We ran MACE-MPA-0 (machine-learned potential) on LiSc2NbO6 (space group R3) (under biaxial strain of +3% in the (0001) plane) and found that its mean atomic volume is 12.5 Å³ per atom. We ran SCAN on Cs2AgGaCl6 (space group Fm-3m) and found that its mean atomic volume is 26.8 Å³ per atom.